## BaCu(AsO$_4$)F (space group P2$_1$2$_1$2$_1$, No. 19)
r2SCAN+U results
remark: the magnetic order is undecided
largest atomic moment: 0.75 μB
magnetisation: 0.11 T
lead of parallel spins over the best other order: 0.0 meV per magnetic atom